Simulation summary

Q: What does r2SCAN meta-GGA give for BaAg4TeSe2 (space group Cmcm) (temperature: 300, doping: 20)?
A: The n-type Fermi surface complexity factor Nv*K* at 10²⁰ cm⁻³ and 300 K is 0.5, the n-type power factor anisotropy at 300 K (best-axis peak over worst-axis value at the same doping) is 2.1, the Fermi surface complexity factor at 300 K for a hole concentration of 10²⁰ cm⁻³ is 1.4 and the peak σS² along the most favourable axis relative to σS² along the least favourable axis at equal p-type doping (300 K) is 15.5.